Computed values

| Formula | Symmetry | Case | Theory | Remark | Result |
|---|---|---|---|---|---|
| CeHf7O16 | P-42m | - | DFT (r2SCAN) | - | formation energy -3.72 eV/atom |
| VCuAgCsTe4 | Ama2, No. 40 | - | r2SCAN+rVV10 | - | density 5.54 g/cm³; cohesive energy 3.38 eV/atom |
| TiCu4Se4 | R3m, No. 160 | temperature: 300, bands: hse06, carriers: electrons, doping: 19 | AMSET without the carriers' screening of phonons (r2SCAN's bands fitted to HSE06's, with spin-orbit coupling) | - | mobility of electrons at 300 K by AMSET 377 cm²/(V s); mobility of electrons at 300 K by AMSET along the second-best axis 308 cm²/(V s); share of polar phonons in the pure crystal's scattering of electrons at 300 K 96 %; rate at which polar phonons scatter electrons in the pure crystal at 300 K 16.1 per ps; mobility with 10¹⁹ electrons per cm³ at 300 K by AMSET 200 cm²/(V s); conductivity with 10¹⁹ electrons per cm³ at 300 K by AMSET 320 S/cm |
| Nb2FeOsSb2 | P-4m2 | (101) surface, no spin | DFT (r2SCAN) | may be polar | surface energy 1.97 J/m2 |